Simulation summary

- amorphous In-Ga-Zn oxide (In:Ga:Zn = 3:1:1), O atom (bonded to 1 In and 2 Ga; 2.80 Å from the defect) at interstitial H (charge +1; as a hydroxyl; nearest metals In at 2.5 Å, Ga at 2.6 Å, In at 2.7 Å, In at 2.7 Å and In at 2.7 Å): DFT (r2SCAN) (remark: not checked against measurements; a learned potential made the glass; without the cell's charged background, about 0.2 eV higher per unit of positive charge; with the core hole its sign may differ) initial-state contribution to the O 1s binding energy shift from the average over O atoms in the defect-free film 0.32 eV, initial-state chemical shift of the O 1s XPS binding energy from the same atom's defect-free value 0.07 eV
- amorphous 2:3:1 indium-gallium-zinc oxide, Zn atom (bonded to 4 O at 1.93 to 2.02 Å), quenched sample no. 5, free of defects: r²SCAN with semicore states (remark: such values missed their lab check; a learned potential made the glass) electric quadrupole interaction constant C_Q(⁶⁷Zn) -11.9 MHz
- Si2H6 on iPr-amd-precovered Co/Si-terminated CoSi(100) (1.3 iPr-amd/nm²), 1.56 nm² cell, iPr-amd: N,N'-diisopropylacetamidinate: rev-vdW-DF2 (remark: this method missed its lab check on clean surfaces; it may split as it lands; an adsorbed state may be short-lived; the clean surface's cell may differ in width) adsorption energy difference from the bare surface (positive if weaker) 0.03 eV
- HfZrO4 in Pc, O monovacancy complexed with a substitutional Sc impurity at the Hf site, polar orthorhombic phase, Hf and Zr in alternate (001) planes, charge 0, spin 1/2, on the O site with 2 Hf and 1 Zr at a mean 2.11 Å, about C1 symmetry, nucleus: Hf with 6 O at 2.02 to 2.22 Å, 3.61 Å from the atom with the most spin: r²SCAN on HSE06 geometries (remark: the isotropic part lacks core polarization) A_iso(¹⁷⁷Hf) 60.2 MHz, ¹⁷⁷Hf dipolar HFC A_dip (A∥ = A_iso + 2A_dip) 7.81 MHz
- initially bare Nb(110), after adsorbing 13.0 I per nm², reaction 1/2 I2(g) → I(surface), 0.92 nm² cell: r²SCAN+rVV10 (remark: this method missed its lab check; a rebuilt layer, which a real surface needn't reach) mean ΔE_rxn from zero up to this coverage -1.79 eV, incremental reaction energy, averaged from 9.8 per nm² up to this coverage -0.57 eV
- bare (1-102)-oriented α-Al2O3 substrate, ordered monolayer of the amine C10H6F17N (R-NH2 → RNH2*, R = 1H,1H,2H,2H-perfluorodecyl), areal density 2.05 nm⁻², 1-molecule supercell: BEEF-vdW on rev-vdW-DF2 geometries (remark: not checked against measurements) ΔE_rxn per molecule (vs uncoated surface + gas, negative if favourable) -2.25 eV
- Ge vacancy near the interface of pseudomorphic Si0.5Ge0.5 on Si(001), in the Si0.5Ge0.5, 7.7 Å away from interface 1, site bonded to 3 germanium and 1 silicon atoms: HISS (remark: one site in one model; a nearby site is lower; a lower state of another sort isn't counted; the defect moves or rebonds away from this site; the same calculation in HSE06 missed its lab check) trap energy ET − EV for the -1/-2 transition, with respect to the Si0.5Ge0.5 valence band 0.67 eV
- β-Si3N4 (0001) facet functionalized with NH2 at 6.0/nm² and NH at 6.0/nm², Zr atom (in C9H24N3Zr; bonded to 3 N, and to 2 N of the surface) of the adsorbed product of the step N-H* + Zr(NEtMe)4 → N-Zr(NEtMe)3* + HNEtMe, adsorbed at a surface density of 0.67 × 10¹⁴ per cm²: PBEsol ΔSCF on r²SCAN+rVV10 geometries (remark: not checked against measurements; the product may have lower forms; less sure for a transition metal in a compound) core-level Zr 3d5/2 binding-energy shift (relative to Zr bonded to 4 N in gaseous Zr(NEtMe)4) -0.89 eV
- bare SrO-terminated tetragonal SrTiO3(001) after adsorption of 14.9 HCl per nm², removal of one surface atom as TiCl4(g), cell area 1.21 nm²: r²SCAN+rVV10 (remark: not checked against measurements; a lower structure may exist; a rebuilt layer, which a real surface needn't reach; an upper bound) removal energy at the easiest site found, with any ligands taken from the surface 6.67 eV
- amorphous InGaZnO4 (cooled at 270 K/ps), In atom (bonded to 5 O; 2.60 Å from the defect) at interstitial H (charge +1; as a hydroxyl; nearest metals Zn at 2.6 Å, In at 2.6 Å, In at 2.7 Å, Zn at 2.9 Å and Ga at 3.2 Å): DFT (r2SCAN) (remark: such values missed their lab check, which had only other elements; a learned potential made the glass; includes a lasting rearrangement of the glass; the sign means little, as η is near 1) ¹¹⁵In C_Q 110 MHz, quadrupolar asymmetry parameter ηQ 0.97
- wurtzite GaN in P6_3mc, substitutional Fe impurity at the Ga site complexed with a substitutional Be impurity at the Ga site, ground-state structure at each charge state q: hybrid DFT (HSE06) (remark: not checked against measurements) relaxation volume in charge state +1 with the Fermi level at the valence band maximum -5.1 Å³, relaxation volume in charge state +1 with the Fermi level at the conduction band minimum 1.0 Å³, dΔE_f/dε for (001) in-plane biaxial strain (positive in tension), q = +1, εF = 0 at the VBM 135 meV/%, lowest slope of formation energy vs. tensile strain among defect orientations, uniaxial stress along [100], charge +1, Fermi level at the valence band maximum 20 meV/%, max ∂E_form/∂ε for [100] uniaxial stress, tension positive, maximum taken over orientations, charge state q = +1, εF = VBM 74 meV/%
- the reaction CH3OH* → CH3O* + H* on Ru(0001) precovered with 1.3 dmpd per nm², 1.59 nm² cell, dmpd: 2,4-dimethylpentadienyl: RPBE//rev-vdW-DF2 transition-state energy relative to the adsorbed reactant 0.64 eV, reverse barrier height, Eb,rev, from products at infinite separation on the surface 1.06 eV